Calculated properties

compound	symmetry	method	result
Mo2Rh9Ir	P-1	r2SCAN	zz component of the Ir electric-field-gradient tensor in its principal axis system 2.47 ×10²¹ V/m²; Ir-site field-gradient asymmetry parameter 0.19
Ir₂Rh₃Fe₃	Pmmm, No. 47	r2SCAN	zz component of the Ir electric-field-gradient tensor in its principal axis system 6.13 ×10²¹ V/m²; Ir-site field-gradient asymmetry parameter 0.88; magnitude of e²qQ/h at the Ir site 121 MHz; Ir NQR frequency ν_NQR (highest line) 67.8 MHz
AuPtMg₂	P4/mmm, No. 123	r2SCAN	zz component of the Pt electric-field-gradient tensor in its principal axis system -12.7 ×10²¹ V/m²; Pt-site field-gradient asymmetry parameter 0.00
PtNi₆V₂	C2/m, No. 12	r2SCAN	zz component of the Pt electric-field-gradient tensor in its principal axis system -20.1 ×10²¹ V/m²; Pt-site field-gradient asymmetry parameter 0.42
Cu₃PtZr₄	Pmm2, No. 25	r2SCAN	zz component of the Pt electric-field-gradient tensor in its principal axis system 31.1 ×10²¹ V/m²; Pt-site field-gradient asymmetry parameter 0.33
CrSb2	P-1	r2SCAN	zz component of the Cr electric-field-gradient tensor in its principal axis system 1.70 ×10²¹ V/m²; Cr-site field-gradient asymmetry parameter 0.86; magnitude of e²qQ/h at the Cr site 6.17 MHz; Cr NQR frequency ν_NQR (highest line) 3.44 MHz
ordered Mg₀.₅Zn₀.₅Pt	I4/mmm, No. 139	r2SCAN	zz component of the Pt electric-field-gradient tensor in its principal axis system 22.0 ×10²¹ V/m²; Pt-site field-gradient asymmetry parameter 0.00
RhHg₂Na₃O₆	C2/m, No. 12	r2SCAN	zz component of the Hg electric-field-gradient tensor in its principal axis system 22.4 ×10²¹ V/m²; Hg-site field-gradient asymmetry parameter 0.52; magnitude of e²qQ/h at the Hg site 210 MHz; Hg NQR frequency ν_NQR (highest line) 110 MHz
Os₂MgO₆	P4₂/mnm, No. 136	r2SCAN	zz component of the Os electric-field-gradient tensor in its principal axis system 7.67 ×10²¹ V/m²; Os-site field-gradient asymmetry parameter 0.83
CuAuZn2	I4/mmm	r2SCAN	zz component of the Au electric-field-gradient tensor in its principal axis system 2.28 ×10²¹ V/m²; Au-site field-gradient asymmetry parameter 0.00
IrCoLaP₂	I4̄m2, No. 119	r2SCAN	zz component of the Ir electric-field-gradient tensor in its principal axis system 3.00 ×10²¹ V/m²; Ir-site field-gradient asymmetry parameter 0.15; magnitude of e²qQ/h at the Ir site 59.3 MHz; Ir NQR frequency ν_NQR (highest line) 29.8 MHz
Sn₃AuSr	Cmmm, No. 65	r2SCAN	zz component of the Au electric-field-gradient tensor in its principal axis system -8.07 ×10²¹ V/m²; Au-site field-gradient asymmetry parameter 0.22